First-principles data

| formula | case | theory | d_min(Pd–Se), q = +1 [Å] | d_min(Pd–Se), q = 0 [Å] |
|---|---|---|---|---|
| alpha-Bi2Se3 | Pd interstitial (Pd_i) | r2SCAN+rVV10 | 2.67 | 2.56 |